First-principles data

## RuZn2Al6 in P-62m
PET-OMat-S (machine-learned potential) results
arithmetic mean of the Voigt and Reuss shear moduli: 33.05 GPa
E_Hill: 88.74 GPa
elastic tensor component C11: 173.5 GPa
elastic tensor component C12: 66.56 GPa
elastic tensor component C13: 58.98 GPa
elastic tensor component C33: 135.4 GPa

## TiCuAl in P4/nmm
MACE-MPA-0 (machine-learned potential) results
arithmetic mean of the Voigt and Reuss shear moduli: 59.92 GPa
E_Hill: 155.9 GPa
elastic tensor component C11: 181.4 GPa
elastic tensor component C12: 79.50 GPa
elastic tensor component C13: 118.0 GPa
elastic tensor component C33: 193.1 GPa

## SrWF6 in P312
GGA-PBEsol results
arithmetic mean of the Voigt and Reuss shear moduli: 9.81 GPa
E_Hill: 26.31 GPa
elastic tensor component C11: 29.77 GPa
elastic tensor component C12: 20.65 GPa
elastic tensor component C13: 28.31 GPa
elastic tensor component C33: 60.18 GPa

## Sn2PbSiO8 in Cmmm
PET-MAD-S 1.6+D3(BJ) (machine-learned potential) results
arithmetic mean of the Voigt and Reuss shear moduli: 100.8 GPa
E_Hill: 260.3 GPa
Voigt-Reuss-Hill Poisson ratio ν_VRH: 0.291
longitudinal sound velocity v_l (polycrystalline): 6.812 km s⁻¹
polycrystalline shear wave velocity: 3.696 km s⁻¹
Debye temperature from elastic wave velocities: 547.6 K

## LaY2InN in P4/mmm
PET-OMAD-S (machine-learned potential) results
arithmetic mean of the Voigt and Reuss shear moduli: 47.31 GPa
E_Hill: 118.3 GPa
highest zone-center phonon frequency of the computed cell: 332.4 1/cm
Voigt-Reuss-Hill Poisson ratio ν_VRH: 0.250
longitudinal sound velocity v_l (polycrystalline): 4.727 km s⁻¹
polycrystalline shear wave velocity: 2.729 km s⁻¹

## Cs2SnCl4I2 in I4/mmm
PBEsol+D3(BJ)-ATM results
arithmetic mean of the Voigt and Reuss shear moduli: 7.07 GPa
E_Hill: 18.61 GPa
elastic tensor component C11: 26.54 GPa
elastic tensor component C12: 11.51 GPa
elastic tensor component C13: 14.86 GPa
elastic tensor component C33: 18.31 GPa

## PbZnSSe in P3m1
PET-OMAD-S (machine-learned potential) results
arithmetic mean of the Voigt and Reuss shear moduli: 22.39 GPa
E_Hill: 58.42 GPa
elastic tensor component C11: 84.68 GPa
elastic tensor component C12: 32.00 GPa
elastic tensor component C13: 34.82 GPa
elastic tensor component C33: 76.47 GPa

## MgAg2TiS4 in I-4
MACE-MPA-0 (machine-learned potential) results
arithmetic mean of the Voigt and Reuss shear moduli: 14.33 GPa
E_Hill: 39.11 GPa
elastic tensor component C11: 60.47 GPa
elastic tensor component C12: 41.79 GPa
elastic tensor component C13: 42.79 GPa
elastic tensor component C33: 57.49 GPa

## FrK3F4 in Cmmm
PET-MAD-S 1.6 (machine-learned potential) results
arithmetic mean of the Voigt and Reuss shear moduli: 13.70 GPa
E_Hill: 35.93 GPa
Voigt-Reuss-Hill Poisson ratio ν_VRH: 0.311
longitudinal sound velocity v_l (polycrystalline): 3.584 km s⁻¹
polycrystalline shear wave velocity: 1.877 km s⁻¹
Debye temperature from elastic wave velocities: 222.3 K

## Rb3AuI2 in Immm
PET-OMAD-S (machine-learned potential) results
arithmetic mean of the Voigt and Reuss shear moduli: 4.91 GPa
E_Hill: 12.80 GPa
Voigt-Reuss-Hill Poisson ratio ν_VRH: 0.305
longitudinal sound velocity v_l (polycrystalline): 2.026 km s⁻¹
polycrystalline shear wave velocity: 1.073 km s⁻¹
Debye temperature from elastic wave velocities: 99.71 K

## AlGa3AsSb3 in Pmm2
GGA-PBEsol results
arithmetic mean of the Voigt and Reuss shear moduli: 33.09 GPa
E_Hill: 82.99 GPa
highest zone-center phonon frequency of the computed cell: 330.1 1/cm
Ga4AsSb3–Al4AsSb3 mixing energy (Pmm2 endmembers as reference): -5.891 meV/atom
Voigt-Reuss-Hill Poisson ratio ν_VRH: 0.254
Vickers hardness (empirical model): 4.996 GPa

## Cs2Cd2OSe2 in C2/m
MACE-MPA-0 (machine-learned potential) results
arithmetic mean of the Voigt and Reuss shear moduli: 11.11 GPa
E_Hill: 27.61 GPa
Voigt-Reuss-Hill Poisson ratio ν_VRH: 0.243
longitudinal sound velocity v_l (polycrystalline): 2.529 km s⁻¹
polycrystalline shear wave velocity: 1.474 km s⁻¹
Debye temperature from elastic wave velocities: 155.2 K

## PdAu2Cu9 in P-3m1
MACE-MPA-0 (machine-learned potential) results
arithmetic mean of the Voigt and Reuss shear moduli: 49.85 GPa
E_Hill: 133.4 GPa
elastic tensor component C11: 220.8 GPa
elastic tensor component C12: 103.7 GPa
elastic tensor component C13: 88.59 GPa
elastic tensor component C33: 235.5 GPa

## CdSiF6 in R-3
SevenNet-0 (machine-learned potential) results
arithmetic mean of the Voigt and Reuss shear moduli: 21.15 GPa
E_Hill: 49.73 GPa
elastic tensor component C11: 48.32 GPa
elastic tensor component C12: -0.91 GPa
elastic tensor component C13: 22.44 GPa
elastic tensor component C33: 62.43 GPa

## Bi2ScAlO6 in R3
GGA-PBEsol results
arithmetic mean of the Voigt and Reuss shear moduli: 62.64 GPa
E_Hill: 160.9 GPa
highest zone-center phonon frequency of the computed cell: 692.8 1/cm
BiAlO3–BiScO3 mixing energy (R3c endmembers as reference): 7.948 meV/atom
Voigt-Reuss-Hill Poisson ratio ν_VRH: 0.284
longitudinal sound velocity v_l (polycrystalline): 5.114 km s⁻¹

## ZrGeS3Se in Cmc2_1
PET-OMat-S+D3(BJ) (machine-learned potential) results
arithmetic mean of the Voigt and Reuss shear moduli: 22.48 GPa
E_Hill: 54.91 GPa
Voigt-Reuss-Hill Poisson ratio ν_VRH: 0.221